{"compound": "tetragonal Cu2Au2Sb", "space_group": "P4/mbm, no. 127", "method": "r2SCAN", "⟨q_Bader⟩(Cu) [e]": 0.26, "⟨q_Bader⟩(Au) [e]": -0.42, "⟨q_Bader⟩(Sb) [e]": 0.32}